Relaxed structures from a DFT study of Mo at the Σ7 (321)[-111] symmetric tilt grain boundary in fcc Ir

They can include metastable forms and reference structures, such as a clean host or a free molecule. Learned potentials proposed many of the starting structures, and made any amorphous part.

A periodic cell (Ir143Mo), relaxed in r2SCAN with the first 24 atoms held:
144
Lattice="8.8796 -4.1531 0 2.2199 8.3061 0 0 0 25.2326" pbc="T T T"
Ir 6.044 -2.515 0.535
Ir 3.824 1.638 0.535
Ir 1.605 5.791 0.535
Ir 3.997 -0.877 0.887
Ir 1.778 3.276 0.887
Ir 8.437 3.276 0.887
Ir 1.645 0.376 1.403
Ir 8.305 0.376 1.403
Ir 6.084 4.529 1.403
Ir 8.294 -2.226 1.959
Ir 6.074 1.927 1.959
Ir 3.854 6.08 1.959
Ir 4.964 -2.226 23.273
Ir 2.744 1.927 23.273
Ir 9.404 1.927 23.273
Ir 4.974 0.376 23.83
Ir 2.755 4.529 23.83
Ir 9.414 4.529 23.83
Ir 7.328 -0.877 24.346
Ir 5.107 3.276 24.346
Ir 2.888 7.429 24.346
Ir 0.495 1.638 24.697
Ir 7.154 1.638 24.697
Ir 4.934 5.791 24.697
Ir 6.109 -0.74 2.47
Ir 3.89 3.416 2.478
Ir 10.549 3.414 2.472
Ir 3.877 0.734 2.976
Ir 1.658 4.886 2.974
Ir 8.32 4.885 2.976
Ir 1.657 2.216 3.474
Ir 8.318 2.216 3.47
Ir 6.097 6.372 3.47
Ir 1.671 -0.439 3.999
Ir 8.33 -0.444 3.999
Ir 6.114 3.709 3.998
Ir 8.329 -3.114 4.509
Ir 6.107 1.036 4.505
Ir 3.892 5.188 4.506
Ir 6.117 -1.637 5.04
Ir 3.894 2.512 5.047
Ir 10.558 2.517 5.045
Ir 1.676 4 5.526
Ir 8.337 3.99 5.548
Ir 3.891 -0.159 5.554
Ir 1.662 1.328 6.047
Ir 8.325 1.324 6.036
Ir 6.105 5.483 6.033
Ir 8.344 -1.331 6.589
Ir 6.12 2.825 6.584
Ir 3.901 6.959 6.563
Ir 6.109 0.161 7.068
Ir 3.885 4.305 7.072
Ir 10.556 4.313 7.067
Ir 6.097 -2.517 7.561
Ir 3.889 1.639 7.575
Ir 1.673 5.782 7.572
Ir 3.894 -1.028 8.116
Ir 1.678 3.103 8.148
Ir 8.342 3.115 8.111
Ir 8.336 0.442 8.62
Ir 6.133 4.613 8.607
Ir 1.668 0.467 8.66
Ir 6.121 1.935 9.147
Ir 3.904 6.083 9.137
Ir 8.363 -2.214 9.168
Ir 6.155 -0.746 9.638
Ir 3.891 3.419 9.648
Ir 10.565 3.432 9.633
Ir 3.886 0.755 10.137
Ir 1.665 4.892 10.147
Ir 8.335 4.899 10.136
Ir 6.146 6.385 10.65
Mo 1.732 2.191 10.719
Ir 8.362 2.231 10.655
Ir 1.686 -0.404 11.197
Ir 8.366 -0.37 11.208
Ir 6.14 3.789 11.197
Ir 8.221 -3.274 11.717
Ir 5.995 0.863 11.73
Ir 3.756 5 11.749
Ir 6.175 -1.643 12.079
Ir 3.997 2.515 12.101
Ir 10.608 2.515 12.082
Ir 7.265 2.514 13.148
Ir 5.053 6.655 13.148
Ir 9.467 -1.623 13.166
Ir 2.62 0.874 13.456
Ir 9.315 0.888 13.517
Ir 7.102 5.031 13.502
Ir 5.004 -0.371 14.009
Ir 2.784 3.77 14.012
Ir 9.452 3.768 14.027
Ir 7.22 -1.93 14.581
Ir 5.024 2.224 14.59
Ir 2.797 6.379 14.571
Ir 0.537 0.747 15.088
Ir 7.201 0.74 15.091
Ir 4.984 4.894 15.088
Ir 2.771 -0.724 15.578
Ir 9.434 -0.732 15.604
Ir 7.217 3.42 15.591
Ir 4.987 -2.216 16.094
Ir 2.776 1.935 16.081
Ir 9.435 1.935 16.096
Ir 4.981 0.442 16.615
Ir 2.766 4.596 16.612
Ir 9.422 4.598 16.617
Ir 7.206 -1.037 17.124
Ir 4.989 3.117 17.124
Ir 2.77 7.269 17.122
Ir 0.543 1.638 17.66
Ir 7.202 1.638 17.661
Ir 4.983 5.793 17.657
Ir 2.763 0.159 18.164
Ir 9.425 0.161 18.171
Ir 7.205 4.313 18.166
Ir 2.778 2.825 18.65
Ir 4.997 -1.327 18.653
Ir 9.437 2.827 18.654
Ir 7.2 -2.824 19.2
Ir 4.98 1.328 19.197
Ir 2.761 5.482 19.197
Ir 0.554 -0.159 19.682
Ir 7.213 -0.159 19.684
Ir 4.993 3.995 19.682
Ir 9.436 -1.638 20.19
Ir 7.216 2.516 20.19
Ir 4.996 6.669 20.189
Ir 2.769 1.038 20.726
Ir 9.428 1.038 20.728
Ir 7.209 5.191 20.728
Ir 4.994 -0.443 21.235
Ir 2.775 3.709 21.232
Ir 9.434 3.709 21.236
Ir 7.204 -1.935 21.761
Ir 4.984 2.218 21.759
Ir 2.764 6.37 21.761
Ir 0.545 0.732 22.257
Ir 7.204 0.734 22.258
Ir 4.984 4.887 22.257
Ir 2.777 -0.741 22.759
Ir 9.437 -0.741 22.76
Ir 7.216 3.412 22.76

A periodic cell (Ir143Mo), relaxed in r2SCAN with the first 24 atoms held:
144
Lattice="8.8796 -4.1531 0 2.2199 8.3061 0 0 0 25.2326" pbc="T T T"
Ir 6.044 -2.515 0.535
Ir 3.824 1.638 0.535
Ir 1.605 5.791 0.535
Ir 3.997 -0.877 0.887
Ir 1.778 3.276 0.887
Ir 8.437 3.276 0.887
Ir 1.645 0.376 1.403
Ir 8.305 0.376 1.403
Ir 6.084 4.529 1.403
Ir 8.294 -2.226 1.959
Ir 6.074 1.927 1.959
Ir 3.854 6.08 1.959
Ir 4.964 -2.226 23.273
Ir 2.744 1.927 23.273
Ir 9.404 1.927 23.273
Ir 4.974 0.376 23.83
Ir 2.755 4.529 23.83
Ir 9.414 4.529 23.83
Ir 7.328 -0.877 24.346
Ir 5.107 3.276 24.346
Ir 2.888 7.429 24.346
Ir 0.495 1.638 24.697
Ir 7.154 1.638 24.697
Ir 4.934 5.791 24.697
Ir 6.108 -0.742 2.471
Ir 3.889 3.415 2.469
Ir 10.547 3.413 2.471
Ir 3.879 0.731 2.975
Ir 1.658 4.889 2.975
Ir 8.317 4.885 2.976
Ir 1.662 2.22 3.473
Ir 8.318 2.219 3.475
Ir 6.097 6.371 3.473
Ir 1.668 -0.443 4
Ir 8.329 -0.443 4
Ir 6.109 3.712 3.996
Ir 8.326 -3.111 4.494
Ir 6.105 1.035 4.504
Ir 3.883 5.193 4.509
Ir 6.115 -1.639 5.047
Ir 3.896 2.517 5.041
Ir 10.552 2.517 5.045
Ir 1.67 3.982 5.54
Ir 3.891 -0.159 5.553
Ir 8.332 3.994 5.554
Ir 1.658 1.329 6.034
Ir 8.322 1.332 6.037
Ir 6.098 5.483 6.038
Ir 8.341 -1.327 6.588
Ir 6.104 2.823 6.565
Ir 3.894 6.981 6.583
Ir 6.11 0.16 7.069
Ir 3.883 4.318 7.066
Ir 10.547 4.31 7.084
Ir 6.105 -2.518 7.576
Ir 3.896 1.649 7.568
Ir 1.66 5.8 7.584
Ir 3.891 -1.038 8.113
Ir 1.669 3.116 8.113
Ir 8.341 3.12 8.123
Ir 1.658 0.439 8.62
Ir 8.327 0.469 8.616
Ir 6.125 4.586 8.616
Ir 6.124 1.938 9.146
Ir 3.876 6.101 9.141
Ir 8.343 -2.233 9.159
Ir 6.12 -0.732 9.649
Ir 3.902 3.426 9.637
Mo 10.571 3.437 9.692
Ir 3.889 0.75 10.131
Ir 1.666 4.906 10.13
Ir 8.336 4.894 10.133
Ir 1.699 2.216 10.658
Ir 8.374 2.227 10.655
Ir 6.109 6.39 10.666
Ir 1.7 -0.37 11.194
Ir 8.342 -0.377 11.207
Ir 6.133 3.778 11.203
Ir 3.774 5.032 11.722
Ir 8.178 -3.306 11.767
Ir 5.958 0.846 11.76
Ir 6.155 -1.653 12.084
Ir 3.945 2.516 12.078
Ir 10.621 2.493 12.108
Ir 9.511 -1.65 13.137
Ir 7.269 2.507 13.141
Ir 5.046 6.668 13.158
Ir 2.668 0.879 13.512
Ir 9.291 0.853 13.486
Ir 7.088 5.02 13.502
Ir 5.011 -0.386 14.026
Ir 2.796 3.786 14.016
Ir 9.447 3.769 14.024
Ir 7.249 -1.931 14.568
Ir 5.019 2.222 14.57
Ir 2.815 6.381 14.599
Ir 0.55 0.741 15.085
Ir 7.204 0.74 15.093
Ir 4.987 4.888 15.094
Ir 2.784 -0.734 15.597
Ir 9.441 -0.732 15.583
Ir 7.222 3.415 15.588
Ir 5.004 -2.222 16.087
Ir 2.781 1.937 16.094
Ir 9.443 1.931 16.088
Ir 4.99 0.441 16.617
Ir 2.768 4.595 16.616
Ir 9.431 4.594 16.613
Ir 7.216 -1.04 17.122
Ir 4.995 3.112 17.122
Ir 2.775 7.27 17.126
Ir 0.548 1.637 17.658
Ir 7.209 1.636 17.659
Ir 4.989 5.789 17.661
Ir 2.769 0.159 18.169
Ir 9.429 0.156 18.165
Ir 7.21 4.309 18.166
Ir 5.002 -1.33 18.651
Ir 2.782 2.824 18.652
Ir 9.442 2.824 18.652
Ir 7.205 -2.826 19.197
Ir 4.986 1.327 19.198
Ir 2.765 5.48 19.198
Ir 0.557 -0.16 19.684
Ir 7.218 -0.161 19.683
Ir 4.998 3.992 19.683
Ir 9.44 -1.639 20.189
Ir 7.22 2.514 20.19
Ir 5 6.667 20.19
Ir 2.772 1.036 20.729
Ir 9.432 1.037 20.727
Ir 7.212 5.19 20.726
Ir 4.997 -0.445 21.235
Ir 2.777 3.708 21.235
Ir 9.436 3.708 21.234
Ir 7.205 -1.936 21.76
Ir 4.986 2.217 21.76
Ir 2.765 6.37 21.76
Ir 0.546 0.733 22.258
Ir 7.206 0.732 22.257
Ir 4.987 4.885 22.257
Ir 2.778 -0.742 22.76
Ir 9.438 -0.742 22.76
Ir 7.217 3.411 22.76

A periodic cell (Ir143Mo), relaxed in r2SCAN with the first 24 atoms held:
144
Lattice="8.8796 -4.1531 0 2.2199 8.3061 0 0 0 25.2326" pbc="T T T"
Ir 6.044 -2.515 0.535
Ir 3.824 1.638 0.535
Ir 1.605 5.791 0.535
Ir 3.997 -0.877 0.887
Ir 1.778 3.276 0.887
Ir 8.437 3.276 0.887
Ir 1.645 0.376 1.403
Ir 8.305 0.376 1.403
Ir 6.084 4.529 1.403
Ir 8.294 -2.226 1.959
Ir 6.074 1.927 1.959
Ir 3.854 6.08 1.959
Ir 4.964 -2.226 23.273
Ir 2.744 1.927 23.273
Ir 9.404 1.927 23.273
Ir 4.974 0.376 23.83
Ir 2.755 4.529 23.83
Ir 9.414 4.529 23.83
Ir 7.328 -0.877 24.346
Ir 5.107 3.276 24.346
Ir 2.888 7.429 24.346
Ir 0.495 1.638 24.697
Ir 7.154 1.638 24.697
Ir 4.934 5.791 24.697
Ir 6.109 -0.739 2.47
Ir 3.889 3.415 2.471
Ir 10.548 3.413 2.472
Ir 3.877 0.734 2.975
Ir 1.659 4.886 2.977
Ir 8.315 4.887 2.974
Ir 1.657 2.221 3.471
Ir 8.316 2.22 3.469
Ir 6.096 6.376 3.478
Ir 1.668 -0.441 4
Ir 8.331 -0.44 3.997
Ir 6.108 3.715 3.998
Ir 8.324 -3.112 4.502
Ir 6.105 1.041 4.503
Ir 3.884 5.191 4.51
Ir 6.115 -1.636 5.042
Ir 3.893 2.521 5.04
Ir 10.552 2.519 5.04
Ir 8.331 3.996 5.547
Ir 3.897 -0.155 5.552
Ir 1.674 3.997 5.556
Ir 1.658 1.336 6.036
Ir 8.32 1.333 6.031
Ir 6.098 5.483 6.038
Ir 8.341 -1.326 6.578
Ir 6.114 2.829 6.582
Ir 3.9 6.988 6.572
Ir 6.105 0.164 7.062
Ir 3.882 4.316 7.08
Ir 10.546 4.317 7.063
Ir 6.102 -2.514 7.571
Ir 3.878 1.629 7.561
Ir 1.667 5.796 7.573
Ir 3.891 -1.039 8.111
Ir 1.678 3.128 8.121
Ir 8.332 3.12 8.108
Ir 8.316 0.448 8.603
Ir 1.671 0.455 8.619
Ir 6.101 4.598 8.624
Ir 8.345 -2.211 9.14
Ir 6.11 1.943 9.139
Ir 3.911 6.103 9.164
Ir 6.13 -0.723 9.628
Ir 10.562 3.427 9.634
Ir 3.904 3.466 9.687
Ir 3.892 0.745 10.133
Ir 8.322 4.901 10.141
Ir 1.699 4.916 10.163
Ir 8.359 2.226 10.641
Ir 1.714 2.243 10.678
Ir 6.135 6.381 10.657
Ir 1.684 -0.366 11.203
Ir 8.366 -0.372 11.205
Ir 6.118 3.79 11.204
Ir 8.221 -3.246 11.709
Ir 6.022 0.88 11.708
Mo 3.69 4.96 11.88
Ir 6.174 -1.631 12.072
Ir 3.965 2.464 12.104
Ir 10.572 2.551 12.069
Ir 7.279 2.518 13.146
Ir 5.068 6.672 13.118
Ir 9.482 -1.634 13.158
Ir 2.639 0.876 13.53
Ir 9.338 0.888 13.516
Ir 7.111 5.037 13.496
Ir 5.028 -0.371 14.011
Ir 2.785 3.736 14.035
Ir 9.451 3.779 14.03
Ir 2.803 6.361 14.529
Ir 7.237 -1.929 14.574
Ir 5.027 2.216 14.583
Ir 0.542 0.736 15.102
Ir 7.217 0.739 15.084
Ir 4.986 4.891 15.07
Ir 2.779 -0.742 15.587
Ir 9.437 -0.744 15.602
Ir 7.219 3.419 15.588
Ir 4.996 -2.222 16.088
Ir 2.779 1.911 16.116
Ir 9.443 1.931 16.086
Ir 4.993 0.437 16.614
Ir 2.769 4.589 16.611
Ir 9.427 4.593 16.62
Ir 7.211 -1.043 17.124
Ir 4.994 3.114 17.121
Ir 2.777 7.257 17.12
Ir 0.547 1.63 17.665
Ir 7.208 1.635 17.657
Ir 4.984 5.784 17.655
Ir 2.77 0.147 18.172
Ir 9.43 0.157 18.166
Ir 7.207 4.309 18.166
Ir 9.441 2.82 18.65
Ir 5.002 -1.333 18.651
Ir 2.781 2.823 18.655
Ir 7.204 -2.829 19.2
Ir 4.986 1.326 19.196
Ir 2.764 5.477 19.198
Ir 0.557 -0.165 19.684
Ir 7.216 -0.161 19.682
Ir 4.996 3.99 19.685
Ir 9.438 -1.64 20.191
Ir 7.219 2.513 20.188
Ir 4.999 6.664 20.188
Ir 2.772 1.035 20.726
Ir 9.431 1.035 20.727
Ir 7.21 5.189 20.728
Ir 4.997 -0.446 21.234
Ir 2.776 3.707 21.237
Ir 9.436 3.707 21.235
Ir 7.205 -1.937 21.76
Ir 4.985 2.216 21.761
Ir 2.765 6.368 21.76
Ir 0.546 0.731 22.256
Ir 7.206 0.732 22.257
Ir 4.985 4.885 22.258
Ir 2.778 -0.743 22.758
Ir 9.437 -0.742 22.76
Ir 7.217 3.411 22.76

A periodic cell (Ir143Mo), relaxed in r2SCAN with the first 24 atoms held:
144
Lattice="8.8796 -4.1531 0 2.2199 8.3061 0 0 0 25.2326" pbc="T T T"
Ir 6.044 -2.515 0.535
Ir 3.824 1.638 0.535
Ir 1.605 5.791 0.535
Ir 3.997 -0.877 0.887
Ir 1.778 3.276 0.887
Ir 8.437 3.276 0.887
Ir 1.645 0.376 1.403
Ir 8.305 0.376 1.403
Ir 6.084 4.529 1.403
Ir 8.294 -2.226 1.959
Ir 6.074 1.927 1.959
Ir 3.854 6.08 1.959
Ir 4.964 -2.226 23.273
Ir 2.744 1.927 23.273
Ir 9.404 1.927 23.273
Ir 4.974 0.376 23.83
Ir 2.755 4.529 23.83
Ir 9.414 4.529 23.83
Ir 7.328 -0.877 24.346
Ir 5.107 3.276 24.346
Ir 2.888 7.429 24.346
Ir 0.495 1.638 24.697
Ir 7.154 1.638 24.697
Ir 4.934 5.791 24.697
Ir 6.107 -0.742 2.474
Ir 3.888 3.41 2.471
Ir 10.548 3.415 2.471
Ir 3.878 0.731 2.977
Ir 1.666 4.884 2.977
Ir 8.319 4.887 2.978
Ir 1.654 2.215 3.475
Ir 8.315 2.218 3.471
Ir 6.095 6.371 3.472
Ir 1.665 -0.442 4.001
Ir 8.333 -0.433 3.974
Ir 6.111 3.708 3.998
Ir 8.32 -3.114 4.51
Ir 6.104 1.034 4.509
Ir 3.882 5.188 4.503
Ir 6.109 -1.64 5.047
Ir 3.889 2.513 5.048
Ir 10.547 2.499 5.032
Ir 8.331 3.993 5.549
Ir 3.889 -0.161 5.555
Ir 1.667 3.988 5.555
Ir 1.654 1.328 6.036
Ir 8.319 1.325 6.037
Ir 6.082 5.479 6.023
Ir 8.333 -1.335 6.601
Ir 6.119 2.824 6.586
Ir 3.892 6.978 6.583
Ir 6.103 0.158 7.071
Ir 3.897 4.321 7.062
Ir 10.541 4.323 7.075
Ir 6.121 -2.513 7.586
Ir 3.878 1.633 7.578
Ir 1.657 5.787 7.575
Ir 3.905 -1.049 8.111
Ir 1.652 3.106 8.121
Ir 8.327 3.133 8.109
Ir 1.646 0.444 8.619
Ir 8.324 0.435 8.622
Ir 6.106 4.597 8.62
Mo 8.331 -2.218 9.143
Ir 6.112 1.935 9.149
Ir 3.892 6.088 9.143
Ir 6.128 -0.747 9.647
Ir 3.89 3.422 9.639
Ir 10.544 3.424 9.629
Ir 3.864 0.756 10.141
Ir 8.331 4.9 10.139
Ir 1.658 4.876 10.161
Ir 1.677 2.217 10.659
Ir 8.356 2.226 10.655
Ir 6.136 6.377 10.659
Ir 1.694 -0.38 11.215
Ir 8.333 -0.393 11.197
Ir 6.118 3.768 11.22
Ir 8.268 -3.239 11.703
Ir 5.979 0.866 11.738
Ir 3.771 5.033 11.726
Ir 6.172 -1.647 12.089
Ir 3.957 2.521 12.09
Ir 10.606 2.53 12.074
Ir 7.284 2.504 13.146
Ir 9.507 -1.618 13.162
Ir 5.063 6.666 13.154
Ir 2.668 0.879 13.502
Ir 9.356 0.909 13.541
Ir 7.102 5.019 13.502
Ir 5.02 -0.377 14.024
Ir 2.805 3.776 14.028
Ir 9.452 3.76 14.031
Ir 7.253 -1.928 14.573
Ir 5.032 2.223 14.576
Ir 2.808 6.381 14.57
Ir 0.553 0.743 15.086
Ir 7.219 0.738 15.089
Ir 4.997 4.896 15.094
Ir 2.786 -0.734 15.592
Ir 9.449 -0.737 15.602
Ir 7.223 3.418 15.593
Ir 5.008 -2.218 16.09
Ir 2.788 1.933 16.09
Ir 9.446 1.934 16.1
Ir 4.998 0.444 16.617
Ir 2.778 4.597 16.619
Ir 9.435 4.599 16.615
Ir 7.22 -1.039 17.123
Ir 5 3.113 17.123
Ir 2.782 7.269 17.122
Ir 0.552 1.637 17.663
Ir 7.212 1.637 17.662
Ir 4.993 5.791 17.661
Ir 2.774 0.159 18.167
Ir 9.434 0.162 18.17
Ir 7.214 4.312 18.167
Ir 5.007 -1.329 18.652
Ir 2.786 2.824 18.653
Ir 9.446 2.825 18.651
Ir 7.209 -2.826 19.2
Ir 4.989 1.327 19.199
Ir 2.77 5.482 19.2
Ir 0.561 -0.16 19.683
Ir 7.221 -0.16 19.684
Ir 5.001 3.994 19.683
Ir 9.442 -1.639 20.191
Ir 7.223 2.515 20.191
Ir 5.002 6.668 20.191
Ir 2.775 1.037 20.727
Ir 9.435 1.038 20.728
Ir 7.215 5.19 20.728
Ir 4.999 -0.444 21.234
Ir 2.779 3.709 21.235
Ir 9.439 3.709 21.237
Ir 7.207 -1.936 21.761
Ir 4.987 2.217 21.761
Ir 2.767 6.371 21.762
Ir 0.548 0.733 22.257
Ir 7.207 0.733 22.257
Ir 4.987 4.886 22.257
Ir 2.779 -0.741 22.761
Ir 9.439 -0.742 22.76
Ir 7.219 3.412 22.761

A periodic cell (Ir143Mo), relaxed in r2SCAN with the first 24 atoms held:
144
Lattice="8.8796 -4.1531 0 2.2199 8.3061 0 0 0 25.2326" pbc="T T T"
Ir 6.044 -2.515 0.535
Ir 3.824 1.638 0.535
Ir 1.605 5.791 0.535
Ir 3.997 -0.877 0.887
Ir 1.778 3.276 0.887
Ir 8.437 3.276 0.887
Ir 1.645 0.376 1.403
Ir 8.305 0.376 1.403
Ir 6.084 4.529 1.403
Ir 8.294 -2.226 1.959
Ir 6.074 1.927 1.959
Ir 3.854 6.08 1.959
Ir 4.964 -2.226 23.273
Ir 2.744 1.927 23.273
Ir 9.404 1.927 23.273
Ir 4.974 0.376 23.83
Ir 2.755 4.529 23.83
Ir 9.414 4.529 23.83
Ir 7.328 -0.877 24.346
Ir 5.107 3.276 24.346
Ir 2.888 7.429 24.346
Ir 0.495 1.638 24.697
Ir 7.154 1.638 24.697
Ir 4.934 5.791 24.697
Ir 6.109 -0.742 2.471
Ir 3.888 3.411 2.475
Ir 10.547 3.412 2.473
Ir 3.878 0.731 2.976
Ir 1.658 4.881 2.978
Ir 8.317 4.882 2.977
Ir 1.656 2.216 3.471
Ir 8.315 2.214 3.474
Ir 6.096 6.367 3.473
Ir 1.673 -0.444 4.003
Ir 8.331 -0.443 4.001
Ir 6.109 3.708 3.999
Ir 8.323 -3.118 4.507
Ir 6.104 1.035 4.504
Ir 3.88 5.186 4.51
Ir 6.114 -1.644 5.042
Ir 3.891 2.513 5.046
Ir 10.554 2.522 5.018
Ir 3.893 -0.165 5.55
Ir 1.67 3.995 5.559
Ir 8.334 3.984 5.554
Ir 1.656 1.315 6.028
Ir 8.321 1.322 6.044
Ir 6.095 5.474 6.038
Ir 8.338 -1.334 6.58
Ir 6.118 2.818 6.588
Ir 3.892 6.967 6.588
Ir 6.092 0.15 7.056
Ir 3.885 4.301 7.069
Ir 10.547 4.302 7.071
Ir 6.105 -2.523 7.574
Ir 3.879 1.63 7.573
Ir 1.664 5.768 7.618
Ir 3.905 -1.034 8.104
Ir 1.669 3.126 8.129
Ir 8.334 3.108 8.116
Ir 1.669 0.441 8.617
Ir 8.339 0.445 8.629
Ir 6.104 4.588 8.623
Ir 8.334 -2.208 9.137
Ir 6.133 1.92 9.143
Ir 3.885 6.071 9.141
Ir 6.117 -0.736 9.641
Ir 3.885 3.415 9.647
Ir 10.564 3.399 9.648
Ir 3.888 0.736 10.137
Ir 8.322 4.89 10.139
Mo 1.674 4.913 10.194
Ir 1.685 2.22 10.665
Ir 8.361 2.221 10.664
Ir 6.133 6.372 10.655
Ir 1.699 -0.411 11.203
Ir 8.358 -0.386 11.209
Ir 6.117 3.779 11.215
Ir 8.22 -3.253 11.707
Ir 5.994 0.862 11.731
Ir 3.773 5.005 11.74
Ir 6.16 -1.655 12.085
Ir 3.946 2.502 12.079
Ir 10.639 2.547 12.105
Ir 7.276 2.515 13.146
Ir 9.5 -1.642 13.159
Ir 5.056 6.682 13.156
Ir 2.663 0.885 13.514
Ir 9.329 0.877 13.487
Ir 7.089 5.027 13.499
Ir 5.017 -0.374 14.021
Ir 2.798 3.778 14.022
Ir 9.44 3.785 14.032
Ir 7.245 -1.922 14.576
Ir 5.026 2.228 14.572
Ir 2.807 6.384 14.578
Ir 0.547 0.743 15.091
Ir 7.214 0.745 15.084
Ir 4.988 4.9 15.091
Ir 2.782 -0.729 15.597
Ir 9.441 -0.727 15.59
Ir 7.215 3.425 15.59
Ir 5.002 -2.214 16.09
Ir 2.783 1.938 16.093
Ir 9.442 1.94 16.084
Ir 4.992 0.448 16.615
Ir 2.769 4.598 16.616
Ir 9.43 4.601 16.616
Ir 7.216 -1.033 17.122
Ir 4.995 3.118 17.123
Ir 2.775 7.27 17.124
Ir 0.548 1.642 17.66
Ir 7.209 1.641 17.658
Ir 4.988 5.794 17.661
Ir 2.771 0.161 18.167
Ir 9.429 0.163 18.167
Ir 7.209 4.315 18.166
Ir 5.003 -1.325 18.651
Ir 2.782 2.827 18.652
Ir 9.442 2.828 18.651
Ir 7.205 -2.822 19.198
Ir 4.986 1.331 19.198
Ir 2.765 5.483 19.198
Ir 0.558 -0.157 19.683
Ir 7.218 -0.157 19.683
Ir 4.997 3.995 19.684
Ir 9.439 -1.636 20.19
Ir 7.219 2.517 20.189
Ir 4.999 6.67 20.191
Ir 2.772 1.039 20.728
Ir 9.432 1.039 20.727
Ir 7.212 5.192 20.727
Ir 4.997 -0.443 21.234
Ir 2.777 3.71 21.235
Ir 9.437 3.71 21.234
Ir 7.205 -1.934 21.761
Ir 4.986 2.218 21.761
Ir 2.765 6.372 21.761
Ir 0.546 0.734 22.257
Ir 7.206 0.734 22.257
Ir 4.986 4.887 22.257
Ir 2.778 -0.741 22.761
Ir 9.438 -0.741 22.76
Ir 7.218 3.412 22.759

A periodic cell (Ir143Mo), relaxed in r2SCAN with the first 24 atoms held:
144
Lattice="8.8796 -4.1531 0 2.2199 8.3061 0 0 0 25.2326" pbc="T T T"
Ir 6.044 -2.515 0.535
Ir 3.824 1.638 0.535
Ir 1.605 5.791 0.535
Ir 3.997 -0.877 0.887
Ir 1.778 3.276 0.887
Ir 8.437 3.276 0.887
Ir 1.645 0.376 1.403
Ir 8.305 0.376 1.403
Ir 6.084 4.529 1.403
Ir 8.294 -2.226 1.959
Ir 6.074 1.927 1.959
Ir 3.854 6.08 1.959
Ir 4.964 -2.226 23.273
Ir 2.744 1.927 23.273
Ir 9.404 1.927 23.273
Ir 4.974 0.376 23.83
Ir 2.755 4.529 23.83
Ir 9.414 4.529 23.83
Ir 7.328 -0.877 24.346
Ir 5.107 3.276 24.346
Ir 2.888 7.429 24.346
Ir 0.495 1.638 24.697
Ir 7.154 1.638 24.697
Ir 4.934 5.791 24.697
Ir 6.108 -0.741 2.471
Ir 3.889 3.413 2.471
Ir 10.549 3.412 2.473
Ir 3.879 0.731 2.974
Ir 1.659 4.886 2.975
Ir 8.316 4.884 2.974
Ir 1.658 2.217 3.469
Ir 8.317 2.216 3.471
Ir 6.095 6.37 3.471
Ir 1.67 -0.44 4
Ir 8.33 -0.444 3.997
Ir 6.109 3.71 3.996
Ir 8.324 -3.119 4.505
Ir 6.106 1.036 4.504
Ir 3.885 5.19 4.504
Ir 6.112 -1.641 5.04
Ir 3.893 2.515 5.039
Ir 10.553 2.512 5.042
Ir 3.892 -0.164 5.547
Ir 1.672 3.995 5.546
Ir 8.33 3.99 5.549
Ir 1.665 1.33 6.035
Ir 8.321 1.328 6.037
Ir 6.099 5.479 6.032
Ir 8.337 -1.33 6.576
Ir 6.119 2.822 6.577
Ir 3.897 6.975 6.584
Ir 10.549 4.315 7.046
Ir 6.108 0.151 7.061
Ir 3.884 4.312 7.065
Ir 6.107 -2.521 7.572
Ir 3.884 1.63 7.563
Ir 1.662 5.787 7.576
Ir 3.894 -1.044 8.113
Ir 1.671 3.096 8.094
Ir 8.331 3.108 8.117
Ir 1.668 0.438 8.619
Ir 8.335 0.441 8.619
Ir 6.109 4.59 8.618
Ir 8.346 -2.224 9.145
Ir 6.101 1.924 9.116
Ir 3.896 6.084 9.134
Ir 6.123 -0.736 9.639
Ir 3.895 3.419 9.635
Ir 10.551 3.419 9.66
Ir 3.902 0.749 10.138
Ir 8.338 4.889 10.142
Ir 1.67 4.903 10.159
Ir 1.703 2.221 10.656
Ir 8.375 2.223 10.682
Ir 6.136 6.368 10.666
Ir 1.688 -0.39 11.204
Ir 8.352 -0.374 11.202
Ir 6.159 3.742 11.197
Ir 8.197 -3.313 11.743
Ir 6.004 0.885 11.723
Ir 3.798 5.048 11.704
Ir 6.169 -1.634 12.079
Ir 3.957 2.526 12.074
Mo 10.639 2.506 12.13
Ir 9.502 -1.656 13.143
Ir 7.281 2.527 13.162
Ir 5.048 6.684 13.161
Ir 2.676 0.894 13.512
Ir 9.277 0.856 13.463
Ir 7.104 5.045 13.514
Ir 5.02 -0.376 14.02
Ir 2.79 3.795 14.005
Ir 9.45 3.782 14.022
Ir 7.25 -1.923 14.568
Ir 5.02 2.235 14.568
Ir 2.827 6.383 14.612
Ir 0.552 0.745 15.093
Ir 7.196 0.759 15.112
Ir 4.99 4.899 15.092
Ir 2.785 -0.725 15.599
Ir 9.441 -0.723 15.585
Ir 7.221 3.423 15.6
Ir 5.005 -2.215 16.09
Ir 2.782 1.944 16.089
Ir 9.446 1.936 16.092
Ir 4.99 0.45 16.617
Ir 2.767 4.592 16.619
Ir 9.435 4.602 16.627
Ir 7.216 -1.033 17.121
Ir 4.995 3.119 17.124
Ir 2.773 7.277 17.135
Ir 0.551 1.645 17.659
Ir 7.211 1.644 17.665
Ir 4.989 5.795 17.663
Ir 2.773 0.166 18.17
Ir 9.431 0.161 18.168
Ir 7.211 4.317 18.171
Ir 5.003 -1.324 18.652
Ir 2.783 2.827 18.656
Ir 9.443 2.829 18.655
Ir 7.206 -2.82 19.2
Ir 4.987 1.332 19.201
Ir 2.767 5.484 19.2
Ir 0.557 -0.154 19.688
Ir 7.218 -0.157 19.684
Ir 4.998 3.997 19.685
Ir 9.44 -1.635 20.192
Ir 7.22 2.518 20.193
Ir 5 6.672 20.191
Ir 2.772 1.04 20.729
Ir 9.432 1.04 20.728
Ir 7.212 5.194 20.728
Ir 4.997 -0.441 21.236
Ir 2.777 3.712 21.237
Ir 9.436 3.711 21.236
Ir 7.206 -1.934 21.76
Ir 4.986 2.22 21.761
Ir 2.766 6.372 21.761
Ir 0.547 0.734 22.259
Ir 7.206 0.734 22.257
Ir 4.987 4.888 22.258
Ir 2.778 -0.74 22.76
Ir 9.438 -0.741 22.761
Ir 7.218 3.413 22.762
